When substitutional copper (Cu(Al)) in hcp aluminum (P63/mmc) (1/36 substitution) is calculated with r2SCAN-L (remark: doubtful: it includes the strain energy of another functional's geometry), the substitution energy is -0.1 eV.

We ran HSE06 hybrid DFT on palladium replacing platinum (Pd(Pt)) in tetragonal Ca2PtNiN (P4/mmm) (1/6 substitution) and found that its substitution energy is 0.2 eV.

When Bi substituting for Te in Pb6S5Te (P2/m) (1 in 4) is calculated with DFT (PBEsol) (remark: doubtful), the substitution energy is 1.5 eV.

When lead replacing silver (Pb(Ag)) (next to 12 Ag) in rhombohedral Ag3Cu2 (R-3m) (1/21 substitution) is calculated with r2SCAN+rVV10+SOC (remark: doubtful: it includes the strain energy of another functional's geometry), the substitution energy is 0.6 eV.

When Te substituting for Se (6-fold site) in ScAgSe2 (R3m) (1 in 14) is calculated with r2SCAN meta-GGA, the substitution energy is 0.7 eV.

We ran HSE06 hybrid DFT on bismuth replacing titanium (Bi(Ti)) (5-fold site) in monoclinic HfTi2GeO8 (Cm) (1/6 substitution) and found that its substitution energy is 8.0 eV.

When Y substituting for Ba in BaPdTe (P63/mmc) (1 in 8) is calculated with PET-OMat-S (machine-learned potential), the substitution energy is 1.1 eV.

When barium replacing strontium (Ba(Sr)) (site 2 of 2) in monoclinic Sr2ZnAl3 (Cm) (1/8 substitution) is calculated with DFT (PBEsol), the substitution energy is 0.1 eV.

When nickel replacing rhodium (Ni(Rh)) in A15 Cr3Rh (1/8 substitution) is calculated with r2SCAN+rVV10, the substitution energy is 0.0 eV.

We ran MS-B86bl on Si substituting for Al in RhCuAl2 (Fm-3m) (1 in 16) (remark: doubtful: it includes the strain energy of another functional's geometry) and found that its substitution energy is 0.8 eV.

When germanium replacing aluminum (Ge(Al)) (site 1 of 2) in tetragonal TiNbAl2 (I-4m2) (1/18 substitution) is calculated with HSE06 hybrid DFT (remark: doubtful: it includes the strain energy of another functional's geometry), the substitution energy is -0.2 eV.

We ran DFT (PBEsol) on Ag substituting for Pd (next to 2 Mg, 4 Mn and 6 Pd) in MgMn2Pd5 (C2/m) (1 in 20) (remark: doubtful: it relaxed to a cell whose proportions differ from the given one's by over 8%) and found that its substitution energy is 0.7 eV.

We ran r2SCAN meta-GGA on chlorine replacing fluorine (Cl(F)) (site 3 of 3) in monoclinic Pd2InF8 (C2/m) (1/24 substitution) and found that its substitution energy is 1.8 eV.

We ran r2SCAN+rVV10 on Fe substituting for Co (next to 11 Co and 1 Si) in Co8Si (I4/mmm) (1 in 24) (remark: doubtful: it includes the strain energy of another functional's geometry) and found that its substitution energy is 0.0 eV.

When Hf substituting for Ta in Ta2V2C3 (P-1) (1 in 10) is calculated with r2SCAN+SOC (remark: doubtful: it includes the strain energy of another functional's geometry), the substitution energy is -0.6 eV.

When scandium replacing zirconium (Sc(Zr)) in rhombohedral Zr2FeAl3 (R-3m) (1/8 substitution) is calculated with SevenNet-l3i5 (machine-learned potential), the substitution energy is 0.0 eV.

When palladium replacing niobium (Pd(Nb)) in Cr3Si-type Nb3Pt (1/24 substitution) is calculated with HSE06 hybrid DFT (remark: doubtful: it includes the strain energy of another functional's geometry), the substitution energy is -0.3 eV.

We ran r2SCAN meta-GGA on titanium replacing zirconium (Ti(Zr)) in monoclinic LaZrTe3 (C2/m) (1/6 substitution) and found that its substitution energy is 0.2 eV.

We ran r2SCAN+SOC on Pb substituting for W in WP2 (Cmc21) (1 in 12) (remark: doubtful: it includes the strain energy of another functional's geometry) and found that its substitution energy is 5.5 eV.

When Cu substituting for Zn (next to 4 Ta and 8 Zn) in TaZn3 (P4/mmm) (1 in 24) is calculated with PET-MAD-S 1.6 (machine-learned potential), the substitution energy is 0.0 eV.

We ran HSE06 hybrid DFT on thallium replacing aluminum (Tl(Al)) (15-fold site) in triclinic Fe3Al2Si3 (P-1) (1/8 substitution) (remark: doubtful: it includes the strain energy of another functional's geometry) and found that its substitution energy is 3.1 eV.

When nitrogen replacing silicon (N(Si)) (site 2 of 2) in tetragonal ZrTiPt2Si2 (P-4m2) (1/8 substitution) is calculated with r2SCAN+rVV10, the substitution energy is 4.0 eV.

We ran DFT (PBEsol) on lithium replacing lead (Li(Pb)) (site 1 of 2) in monoclinic PbCdSe2 (C2/m) (1/12 substitution) and found that its substitution energy is -0.7 eV.

When scandium replacing indium (Sc(In)) in rhombohedral silver indium selenide (R-3m) (1/7 substitution) is calculated with PET-OMat-S (machine-learned potential), the substitution energy is -2.6 eV.

We ran HSE06 hybrid DFT on Ir substituting for Bi in rhombohedral Ba2BiTaO6 (1 in 4) and found that its substitution energy is 1.7 eV.

When scandium replacing calcium (Sc(Ca)) (4-fold site) in orthorhombic Ca4PdN2 (Cmcm) (1/16 substitution) is calculated with HSE06 hybrid DFT (remark: doubtful: it includes the strain energy of another functional's geometry), the substitution energy is -0.8 eV.

When iridium replacing titanium (Ir(Ti)) in 1T-titanium ditelluride (1/9 substitution) is calculated with optB88-vdW (remark: doubtful: it includes the strain energy of another functional's geometry), the substitution energy is 1.9 eV.

When Sn substituting for Ca in CaGeO3 perovskite (Pnma) (1 in 8) is calculated with PET-MAD-S 1.6 (machine-learned potential), the substitution energy is 5.9 eV.

We ran DFT (PBEsol) on Ga substituting for In in MgPd3In3 (R-3m) (1 in 12) and found that its substitution energy is 0.0 eV.

We ran MACE-MPA-0 (machine-learned potential) on tin replacing bismuth (Sn(Bi)) in rhombohedral CsLiTlBi (R3m) (1/8 substitution) and found that its substitution energy is 0.7 eV.

We ran DFT (PBEsol) on Sc substituting for Cu in delafossite CuAlO2 (R-3m) (1 in 16) and found that its substitution energy is -0.9 eV.

We ran PET-MAD-S 1.6 (machine-learned potential) on zinc replacing indium (Zn(In)) (next to 4 As) in orthorhombic In3Ga2As2Sb3 (F222) (1/9 substitution) and found that its substitution energy is 0.4 eV.